First-principles data

Q: What does RPBE//rev-vdW-DF2 give for an adsorbed Cl atom on the Si-terminated TaSi2(10-12) surface precovered with 6.5 I atoms/nm² (cell cross-section 1.53 nm^2) (remark: the same calculation in rev-vdW-DF2 missed its lab check on clean surfaces; the surface itself rearranges; the search may have missed a lower arrangement of the layer)?
A: The adsorption energy (negative values indicate binding) is -1.99 eV and the change in adsorption energy relative to the clean surface (positive = weaker binding) is 1.12 eV.

Task: estimate the HSE06-D3//r2SCAN+rVV10 result for ZnEt2 adsorbed on hydroxylated monoclinic ZrO2(-111), with 2.3 terminal OH, 2.3 bridging OH and 2.3 H2O per nm² (associative (non-dissociative) adsorption at 0.75 nm⁻²) (remark: not checked against measurements).
Answer: E_ads (negative for stable adsorption) -1.08 eV

Task: estimate the RPBE//rev-vdW-DF2 result for SiH2Cl2 adsorbed on the CH3CH(CH3)O-precovered, Si-terminated C54-TiSi2(111) surface (4.4 CH3CH(CH3)O/nm²) (cell cross-section 1.36 nm^2) (remark: the same calculation in rev-vdW-DF2 missed its lab check on clean surfaces; the surface itself rearranges; the layer rearranges into a lower form than its reference; an adsorbed state may be short-lived; the search may have missed a lower arrangement of the layer).
Answer: adsorption energy (negative values indicate binding) 0.15 eV

Q: What does r2SCAN+rVV10//rev-vdW-DF2 give for Si3H8 adsorbed on Si-terminated tetragonal MoSi2(112) precovered with 3.6 (Cp) per nm² (cell cross-section 1.65 nm^2) (remark: the same calculation in rev-vdW-DF2 missed its lab check on clean surfaces; the search may have missed a lower arrangement of the layer)?
A: The adsorption energy (negative values indicate binding) is -0.43 eV.